DFT results

formula  theory  remark  result
gas-phase reaction CH3NHCN → CH2NCN + H2  ωB97M(2)//PBE0-D3(BJ)  not checked against measurements  reaction enthalpy at 298 K 127.2 kJ/mol
gas-phase reaction B(OiPr)3 + H2S → B(OiPr)2(SH) + iPrOH  r²SCAN-D4//PBE0-D3(BJ)  not checked against measurements  reaction enthalpy at 298 K 67.0 kJ/mol
gas-phase reaction VO(OtBu)3 → VO(OH)(OtBu)2 + Me2C=CH2  CCSD(T)//PBE0-D3(BJ)  not checked against measurements  reaction enthalpy at 298 K 83.3 kJ/mol
the gas-phase reaction Se(NEt2)2 + H2O → Se(NEt2)(OH) + HNEt2  ωB97M(2)//PBE0-D3(BJ)  not checked against measurements  reaction enthalpy at 298 K 21.6 kJ/mol
gas-phase formation of Sn(SiHCl2)Cl3 and HCl from SnCl4 and SiH2Cl2 by silylation  ωB97M-V//ωB97X-D3(BJ)  not checked against measurements  reaction enthalpy at 298 K 48.1 kJ/mol; Gibbs energy of reaction at 100 °C and 1 bar 48.5 kJ/mol; Gibbs energy of reaction at 200 °C and 1 bar 49.5 kJ/mol; Gibbs energy of reaction at 300 °C and 1 bar 50.5 kJ/mol; Gibbs energy of reaction at 400 °C and 1 bar 51.5 kJ/mol
gas-phase reaction SiH3CH3 → CH4 + SiH2  optB88-vdW//PBE0-D3(BJ)  not checked against measurements  reaction enthalpy at 298 K 216.4 kJ/mol
gas-phase reaction ZnH(NMe2) → ZnH2 + MeN=CH2  r²SCAN-D4//PBE0-D3(BJ)  not checked against measurements  reaction enthalpy at 298 K 112.3 kJ/mol
gas-phase reaction IrF3 → IrF2 + F  RPBE//PBE0-D3(BJ)  not checked against measurements  reaction enthalpy at 298 K 320.8 kJ/mol